Simulation summary

## AsGa₃In₃N₅ [#8]
r2SCAN+D4 results
density of states within about 0.4 eV of the Fermi level: 0.068 states/eV per atom

## AlN₃Sc₄ [#194], Si replacing Al (Si_Al), 16.7% Si doping
DFT (PBEsol) results
density of states within about 0.4 eV of the Fermi level: 0.264 states/eV per atom

## Ca₂Ge₃Pd₄Zn [#115]
HSE06 hybrid DFT results
density of states within about 0.4 eV of the Fermi level: 0.394 states/eV per atom

## Ca2VIr3 [P63/mmc]
DFT (PBEsol) results
density of states within about 0.4 eV of the Fermi level: 0.725 states/eV per atom

## Pt4Cu3 [R3], Au substituting for Pt (site 1 of 2), 1 in 16
r2SCAN meta-GGA results
density of states within about 0.4 eV of the Fermi level: 0.738 states/eV per atom

## bcc Au
r2SCAN-L results
density of states within about 0.4 eV of the Fermi level: 0.277 states/eV per atom

## Fe₃Ni₅ [#65], Cu replacing Fe (Cu_Fe) (next to 4 Fe and 8 Ni), 1 of 12 replaced
r2SCAN+rVV10 results
density of states within about 0.4 eV of the Fermi level: 0.642 states/eV per atom
spin polarisation near the Fermi level: -57.87 %
net spin moment of the cell: 47.17 μB
largest spin moment on one atom: 3.157 μB

## Co₂Fe₃Mn₃Ni₄ [#99]
r2SCAN meta-GGA results
density of states within about 0.4 eV of the Fermi level: 0.805 states/eV per atom
spin polarisation near the Fermi level: -20.39 %
largest spin moment on one atom: 3.409 μB

## half-Heusler ErPdSb, Ir replacing Pd (Ir_Pd), 1 of 8 replaced
DFT (PBEsol) results
remark: doubtful
density of states within about 0.4 eV of the Fermi level: 1.905 states/eV per atom

## AgCu₈Se₆ [#148], S replacing Se (S_Se), 1 of 12 replaced
DFT-LDA results
density of states within about 0.4 eV of the Fermi level: 0.536 states/eV per atom

## Ga₆N₅Sb [#6], neutral N vacancy defect (v_N) (site 5 of 5), 24 atoms/cell
OFR2 results
density of states within about 0.4 eV of the Fermi level: 0.094 states/eV per atom

## Mg₁₄ScY [#123]
HISS results
density of states within about 0.4 eV of the Fermi level: 0.408 states/eV per atom